First-principles data

rev-vdW-DF2 run on Bi2AsS2 (C2/m) finished: formation energy = -0.27 eV/atom
r2SCAN run on hexagonal Co3Ni (P6_3/mmc, no. 194), (10-10) facet, slab: large finished: adsorption energy of C by r2SCAN = 2.06 eV, adsorption energy of O by r2SCAN = -0.21 eV, adsorption energy of C less that of O by r2SCAN = 2.27 eV
HSEsol run on triclinic GdHf6TaO16 (P1, no. 1) (remark: the magnetic order is undecided) finished: largest atomic moment = 6.83 μB, magnetisation = 0.30 T, lead of parallel spins over the best other order = 0.0 meV per magnetic atom
r2SCAN run on NdAlO3 perovskite (R-3c, no. 167) finished: electron mass in the lightest direction = 0.85 mₑ, electron mass in the heaviest direction = 0.90 mₑ, electrons' distance to the next band at their edge = 0.00 eV, electrons' least distance to the next band, among the states near their edge = 0.00 eV, distance from the electrons' edge to the other spin's = 0.00 eV, hole mass in the lightest direction = 1.73 mₑ
HSE06 run on Li2Mg3ZrO6 (C2/m), neutral O vacancy finished: change of the net moment by a vacancy = 0.00 μB
HSE06+D3 run on monoclinic SbAsTe3 (C2/m, no. 12) finished: magnetic moment = 0.00 μB/atom
r2SCAN run on KPd4Se2Cl4 (P-42m) finished: volume = 24.3 Å³/atom
r2SCAN run on hexagonal Mn5Ge3B (P6_3/mcm, no. 193) finished: magnetic moment = 1.47 μB/atom